First-principles data

compound	symmetry	case	functional	remark	result	observed
Ru2Ni	P4/nmm	+1% biaxial strain in the (100) plane	r²SCAN	-	c-axis lattice parameter 10.90 Å; mass density 11.27 g/cm^3; average nearest-neighbor distance 2.568 Å; smallest first-neighbour distance of nickel 2.491 Å; distance from nickel to the furthest atom in its first coordination sphere 2.676 Å; ε_zz (z normal to the (100) plane) -0.598 %	-
IrNi3Si4	Pm, #6	-	GFN1-xTB (tight binding)	doubtful: it relaxed to a cell whose proportions differ from the given one's by over 8%	shear modulus (VRH average) 41.28 GPa; Young's modulus (Voigt–Reuss–Hill average) 110.2 GPa; Poisson's ratio ν_H in the Hill approximation 0.335; longitudinal wave velocity of the polycrystalline aggregate 4.870 km s⁻¹; v_t (polycrystal) 2.426 km s⁻¹; Debye temperature (elastic) 334.5 K	-
As4I4P2Pb3	P3m1, #156	-	LDA	doubtful	density of states within about 0.4 eV of the Fermi energy 0.549 states/eV per atom	-
TaVCN	P3m1	+4.5% biaxial strain in the (10-10) plane, other dimensions held	PBEsol	-	density of states within about 0.2 eV of the Fermi energy 0.760 states/eV per atom; mean carrier speed at the Fermi energy 2.562 10⁵ m/s; energy difference ΔE with respect to the unstrained lattice 91.98 meV atom⁻¹; average in-plane stress (σ_xx + σ_yy)/2 (tensile > 0) 29.91 GPa	-
ordered Sc0.5Al0.5N	P4/mmm, #123	+3% biaxial strain in the (100) plane, other dimensions held	GW (G0W0 from PBE)	-	calculated bandgap energy 1.7 eV	-
Ruddlesden-Popper MoO4Sr2	-	-	PBE	-	density of states within about 0.2 eV of the Fermi energy 0.378 states/eV per atom	-
Ge2Mg4N8SiSn	P1, #1	+1.5% shear strain between [001] and [100]	PBE	-	energy difference ΔE with respect to the unstrained lattice 0.746 meV atom⁻¹; shear stress 1.304 GPa	-
NiPd2PtSi2	P3m1, #156	-	PBEsol	-	E_form -0.6 eV atom⁻¹	-
monoclinic nickel diphosphide	C2/c, #15	-0.8% biaxial strain in the (100) plane	MACE-MPA-0+D3(BJ) (machine-learned potential)	-	energy difference ΔE with respect to the unstrained lattice 2.524 meV atom⁻¹; average in-plane stress (σ_xx + σ_yy)/2 (tensile > 0) -3.618 GPa	-
copper(II) oxide	P42/mmc, #131	at 4 GPa	PBE	-	lattice parameter a 2.920 Å; c-axis lattice parameter 5.170 Å; mass density 5.992 g/cm^3; average nearest-neighbor distance 1.950 Å; smallest first-neighbour distance of oxygen 1.950 Å; distance from oxygen to the furthest atom in its first coordination sphere 1.950 Å	CuO (tenorite, C2/c) at ambient pressure: density = 6.5 g/cm³
GaAlN2	R-3m	-2% biaxial strain in the (0001) plane	LDA	-	energy difference ΔE with respect to the unstrained lattice 16.67 meV atom⁻¹; average in-plane stress (σ_xx + σ_yy)/2 (tensile > 0) -15.16 GPa	-
HfN7Nb4Ta2	C2/m, #12	-	SevenNet-0 (machine-learned potential)	without LO-TO splitting	maximum zone-center phonon frequency (no LO-TO splitting) 593 cm^-1	-